DFT results

monoclinic TaNbO₅ [Pm] / DFT-r2SCAN / calculated band gap: 2.19 eV
trigonal Ga₅AlSb₆ [P3m1], under 1.5 GPa / DFT-r2SCAN / hole eff. mass (directional harmonic avg.): 0.092 mₑ
NiMo3 [P2/m], on the lattice of WMo3 / AM05 / near-Fermi-level density of states (DOS, window half-width ≈ 0.2 eV): 1.095 states/eV per atom / mean carrier speed at the Fermi energy: 2.926 10⁵ m/s
V2FeSi [Fm-3m] / DFT-PBE (remark: not the ground state) / near-Fermi-level density of states (DOS, window half-width ≈ 0.2 eV): 1.125 states/eV per atom / mean carrier speed at the Fermi energy: 2.551 10⁵ m/s / spin polarisation of the electronic states near the Fermi level: 3.55 % / highest spin magnetic moment among all atomic sites: 2.064 Bohr magnetons
orthorhombic TaOSe [Pmn2₁] / DFT-PBE / near-Fermi-level density of states (DOS, window half-width ≈ 0.2 eV): 0.562 states/eV per atom
HfVS₄, two-dimensional crystal, uniaxially strained in-plane by +1.6%, normal to a shortest lattice vector, remaining dimensions unchanged / DFT-PBE / total magnetic moment per atom: 0.17 μB/atom
rock-salt lanthanum monoarsenide / DFT-r2SCAN (remark: doubtful) / near-Fermi-level density of states (DOS, window half-width ≈ 0.2 eV): 0.047 states/eV per atom
rhombohedral RbLiTaNbO₆ [R3], same cell size and shape as KLiTaNbO₆ / DFT-PBEsol / bulk modulus: 74 GPa
trigonal ordered Ga₀.₅Al₀.₅P [P3m1] / DFT-PBE / volume per atom: 21.0 A^3/atom
monoclinic PtAg [Pm] / DFT-PBEsol / near-Fermi-level density of states (DOS, window half-width ≈ 0.2 eV): 0.596 states/eV per atom
trigonal SnTaGe₂ [P3m1] / PET-OMAD-S (machine-learned potential) / volume per atom: 26.4 A^3/atom
tetragonal PbPt₂S₂Te [P-4m2], under biaxial strain of +1.6% in the (100) plane, other dimensions fixed / PET-OMAD-S (machine-learned potential) / strain energy per atom: 4.464 meV/atom / average in-plane stress (tensile positive): 1.738 GPa
rhombohedral Hf₂ZrNb₂N₅ [R-3m], under biaxial strain of -2% in the (0001) plane / DFT-PBE / (0001) out-of-plane strain: 1.800 %
cubic MgCu₂ [Fd-3m] / DFT-PBE / near-Fermi-level density of states (DOS, window half-width ≈ 0.2 eV): 0.405 states/eV per atom
hexagonal Mg₂In₂O₅ [P6₃/mmc] / SCAN / calculated band gap: 1.94 eV
CoH [Fm-3m] / MACE-MPA-0 (machine-learned potential) (remark: without LO-TO splitting) / ω_max(Γ): 669 1/cm